Simulation summary

crystal; space group; functional; remark; mixing energy relative to U₂OsAl₃ and U₂ReAl₃ in the P63/mmc structure [meV atom⁻¹]
U4ReOsAl6; P-3m1; LDA (VWN); doubtful: it includes the strain energy of another functional's geometry; 1.159